DFT-PBEsol predicts that the band of the Si-O stretch of O bonded to C and Si (mixed with the C-C stretch of CH3 bonded to C; one mode per cell) at the reacting site after the step O-H* + SiMe3(OEt) → O-SiMe2(OEt)* + CH4 on amorphous SiO2 surface with 4.1 OH groups per nm² (lateral cell size 1.5 nm²) (remark: not checked against measurements; one small patch, and a learned potential made the glass; the product may have lower forms; rough, from few k-points) has an infrared intensity (per cell, summed over both in-plane directions) of 99 km/mol.